Calculations on a C atom (in C6H18HfN3; bonded to 3 H and N; one of 6 alike) of the adsorbed product of the step O-H* + HfCp(NMe2)3 → O-Hf(NMe2)3* + CpH on hydroxylated monoclinic HfO₂(1̄11) surface (2.3 terminal OH/nm², 2.3 bridging OH/nm²) (adsorption density 0.76 nm⁻²) with PBEsol ΔSCF on r2SCAN+rVV10 geometries (remark: its lab check passed, but had no case like this; the product may have lower forms) yield a core-level C 1s binding energy (from the vacuum level of the adsorbate-free surface, calibrated to one measured line) of 290.70 eV.
With LAK on r2SCAN geometries, we obtain for an O atom (neighbours Zn at 1.96 Å (which has 4 O), In at 2.15 Å (5 O), In at 2.16 Å (5 O), Zn at 2.36 Å (6 O); H at 2.26 Å; 2.26 Å from the defect) at interstitial H (charge 0; as H on metal; nearest metals Zn at 1.7 Å, Zn at 1.8 Å, In at 2.4 Å, Zn at 2.5 Å and In at 3.2 Å) in amorphous InGaZnO₄ (remark: a learned potential made the glass; this form is never the stable one in HSE06) an isotropic ¹⁷O hyperfine coupling of -47.0 MHz, a principal ¹⁷O hyperfine value (smallest in size) of -17.0 MHz, a principal ¹⁷O hyperfine value (middle in size) of -18.0 MHz and a principal ¹⁷O hyperfine value (largest in size) of -107 MHz.
Calculations on the CH₃NCH adsorbate on the Si termination of HfSi(210) (axis convention b < c < a) with rev-vdW-DF2 yield a shortest bond from adsorbate C to surface Si of 1.85 Å, a shortest bond from adsorbate C to surface Hf of 2.36 Å, a shortest bond from adsorbate N to surface Hf of 2.21 Å, a C-H bond length within the adsorbate of 1.10 Å and a longest C-N bond length within the adsorbate of 1.47 Å.
Calculations on the gas-phase reaction Si(NMe2)(OH)3 → Si(OH)3 + NMe2 with ωB97M-V//PBE0-D3(BJ) (remark: not checked against measurements) yield a bond dissociation enthalpy at 298 K of 431.6 kJ/mol, a Gibbs energy of reaction at 298 K and 1 bar of 375 kJ/mol, a Gibbs energy of reaction at 500 K and 1 bar of 336 kJ/mol and a Gibbs energy of reaction at 700 K and 1 bar of 297 kJ/mol.
Calculations on CH₂CNH on the mixed nickel/silicon-terminated NiSi (111) surface with rev-vdW-DF2 yield a zero-point energy change on adsorption of 0.12 eV, a net Bader charge on the adsorbate of -1.59 e, a work function change on adsorption (one adsorbate per 1.16 nm²) of -0.52 eV and a highest harmonic wavenumber of the adsorbate of 3334 cm-1.
With transition-state theory on r2SCAN+rVV10, we obtain for (1,3-cyclohexadiene)(p-cymene)ruthenium adsorbed on Cu2O(100) with 5.6 bridging OH per nm² (a model of copper's native oxide) (1.43 nm² cell, gas at 10 Pa) (remark: not checked against measurements; crowded by its periodic images) a log10 of the equilibrium fractional coverage by the intact molecule, ignoring reactions (250 °C) of -2.6.
Calculations on an O atom (neighbours In at 2.10 Å (which has 6 O), Ga at 2.11 Å (5 O), In at 2.16 Å (6 O), In at 2.17 Å (6 O)) in amorphous In-Ga-Zn oxide (In:Ga:Zn = 10:1:1) (defect-free, quenched sample 2, 1 eV broadening, energy scale calibrated to ZnO's measured peak) with LAK with a full core hole on r2SCAN geometries (remark: not checked against measurements; a learned potential made the glass) yield a peak cross-section of the O K-edge absorption (1st of 3 peaks) of 0.86 Mb, a peak cross-section of the O K-edge absorption (2nd of 3 peaks) of 0.89 Mb and a peak cross-section of the O K-edge absorption (3rd of 3 peaks) of 0.35 Mb.
With RPBE//rev-vdW-DF2, we obtain for AlF₃ on the mixed aluminum/iridium-terminated IrAl (110) surface (remark: the same calculation in rev-vdW-DF2 missed its lab check on binding energies) a harmonic free energy of adsorption at 10 Pa (200 °C) of -0.23 eV, a harmonic free energy of adsorption at 10 Pa (300 °C) of 0.03 eV and a harmonic free energy of adsorption at 10 Pa (400 °C) of 0.28 eV.
Calculations on MoCl₅/InP(110), clean surface (coverage 0.68 × 10¹⁴ cm⁻², molecular state) with r2SCAN+rVV10 (remark: this method missed its lab check; partly dissociated, with a bond stretched by over 18%) yield an adsorption energy (negative if bound) of -2.43 eV.
Calculations on the vapor-phase elimination of atomic Cl from Si₂Cl₆ to give Si(SiCl₃)Cl₂ with r2SCAN-D4//ωB97X-D3(BJ) (remark: not checked against measurements) yield a bond dissociation energy at 0 K of 4.48 eV.
Calculations on a single Ir adatom on Si(111), with one F on each top Si atom with DFT (PBEsol) (remark: the same calculation in r2SCAN+rVV10 missed its lab check on barriers; it lies within the top layers, so is no ordinary adatom; an idealized termination) yield a hopping diffusion barrier in the easiest direction of 2.228 eV.
With ωB97M-V/SMD//B3LYP-D4, we obtain for the fourth intermediate in the aqueous cleavage of the Si-N bond of Si(NH2)F2-N(SiH3)2 (a cluster model of silicon nitride) by water (3 further explicit waters, in pure water, associative path; at this point: adduct) a Si-N Wiberg bond order (bond to the leaving group) of 0.41, an intrinsic atomic orbital charge on the central Si of 1.87 e and an intrinsic atomic orbital charge on the leaving N of -1.09 e.
Calculations on Ge-N cleavage by F⁻(aq) in Ge(OH)₃-NH₂ (oxidized Ge nitride surface, cluster model) (microsolvated by 3 extra waters, 1 mol/L etchant, associative route) with ωB97M-V/SMD//B3LYP-D4 (remark: this method missed its lab check) yield an electronic energy of the third intermediate relative to the separated reactants (adduct) of -57.2 kJ/mol, an electronic energy of the fourth transition state relative to the separated reactants (Ge-N breaks) of -35.0 kJ/mol and an electronic energy of the product complex relative to the separated reactants of -82.3 kJ/mol.
With a collision-limit estimate on r2SCAN-D4//PBE0-D3(BJ), we obtain for the gas-phase reaction SnI4 → SnI3 + I (remark: not checked against measurements) a log10 of an upper bound on the high-pressure rate constant in s⁻¹ (200 °C) of -4.9, a log10 of an upper bound on the high-pressure rate constant in s⁻¹ (300 °C) of -1.0 and a log10 of an upper bound on the high-pressure rate constant in s⁻¹ (400 °C) of 1.8.
Calculations on a Cl atom (in ClSi; bonded to Si) of reacted SiH3Cl (split into ClSi (on Ru) and 3 × H (on Ru)) on adsorbate-free Ru (0001) facet (adsorption density 0.99 nm⁻²) with PBEsol ΔSCF on r2SCAN+rVV10 geometries (remark: its lab check passed, but had no case like this; other products may be lower) yield a core-level Cl 2p3/2 binding energy (from the Fermi level, calibrated to one measured line) of 199.12 eV.
Calculations on HF adsorbate on F-modified α-cristobalite SiO₂(101) (F: 4.9 nm⁻²) (coverage 0.61 × 10¹⁴ cm⁻², molecular state) with RPA+rSE@PBEsol//r2SCAN+rVV10 (remark: not checked against measurements) yield an adsorption energy (negative if bound) of -0.23 eV.
Calculations on the tetragonal P42/nmc phase of HfO₂ with La on 6.25% of the cation sublattice, 1.56% of O sites vacant for charge compensation and a further 1.56% vacant without compensation (fully relaxed Hf₃₀La₂O₆₂ supercell, one special quasi-random structure) with r2SCAN+rVV10 (remark: the tetragonal cell is distorted, and is tetragonal only on average) yield an effective coordination number of La of 7.7, a mean bond length of La of 2.438 Å, an effective coordination number of Hf of 6.5, a mean bond length of Hf of 2.134 Å, an effective coordination number of O of 3.4 and a mean bond length of O of 2.145 Å.
Calculations on diffusion of Al-site Mg via Al vacancies in aluminum nitride (path: the lowest for long-range travel within one plane, charge -4) with r2SCAN meta-GGA (remark: the pair may not be bound; not checked against measurements) yield a migration barrier of 2.37 eV.
Calculations on an isolated K⁰–Cu⁰ atom pair (state: lowest found, ratio: interaction energy / unscreened nuclear repulsion energy) with scalar-relativistic r2SCAN (remark: not checked against measurements) yield a screening function (0.5 Å apart) of 0.0660, a screening function (0.6 Å apart) of 0.0420, a screening function (0.7 Å apart) of 0.0270, a screening function (0.8 Å apart) of 0.0181, a screening function (0.9 Å apart) of 0.0127 and a screening function (1 Å apart) of 0.00897.
With PBEsol ΔSCF on HSE06 geometries, we obtain for an O atom (bonded to 1 Al at 1.80 Å, 1 Ga at 1.83 Å and 1 In at 2.14 Å; 2.6 Å from the defect's centre; 0.4 Å into the amorphous Al2O3 from the interface) at an O vacancy with added F (charge +1; 2.3 Å into the amorphous Al2O3 from the interface) in a stack of Al₂O₃ on InGaZnO₄ (both amorphous) (remark: atoms' shifts narrowly missed their lab check; one small model of the interface) a core-level O 1s binding-energy shift (relative to the same atom without the defect) of 0.41 eV, an initial-state part of the O 1s shift (relative to the same atom without the defect) of 0.45 eV and a final-state (screening) part of the O 1s shift (relative to the same atom without the defect) of -0.04 eV.
Calculations on B in an interstitial position (Bᵢ) in B1 zirconium nitride (at the lowest point of the migration energy curve) with RPBE (remark: a rival form or path lies close; not checked against measurements) yield a relaxation volume of 14.1 Å³.
With TASK, we obtain for H_i point defect near the interface of a-Al₂O₃ on a-InGa₃Zn₂O₈ (amorphous InGa₃Zn₂O₈ layer, 0.6 Å away from interface 1, bonded to 1 oxygen when the charge is +1 and to 1 zinc when it is -1) (remark: one site in one model; one charge is only metastable; the same calculation in HSE06 missed its lab check) a transition level above valence band of amorphous InGa3Zn2O8 (+1/0) of 4.44 eV.
With r2SCAN-D4/SMD//B3LYP-D4, we obtain for the aqueous cleavage of the Si-Si bond of SiH-Si across the dimer of a nine-atom cage cut from Si(100) and capped with H (a cluster model of silicon) by HF (3 extra explicit H2O, [etchant] = 1 M, direct route, no adduct) (remark: this method missed its lab check; the change with temperature is unreliable; rough, as its top isn't a saddle) a log10 of the Eyring rate per bond in s⁻¹ (80 °C, 1 mol/L of etchant) of -2.7.
Calculations on an In atom (bonded to 4 O; to 5 O without the defect; 2.70 Å from the defect) at an O vacancy (charge +2; the missing O was bonded to 2 In, 1 Ga and 1 Zn; nearest metals In at 2.1 Å, Zn at 2.4 Å, Ga at 2.4 Å, In at 2.7 Å and In at 3.5 Å) in a-In–Ga–Zn–O with cation ratio In:Ga:Zn = 2:1:1 with LAK on r2SCAN geometries (remark: such values missed their lab check, which had only other elements; a learned potential made the glass; the structure isn't a minimum in HSE06) yield a quadrupole coupling C_Q of ¹¹⁵In of 285 MHz.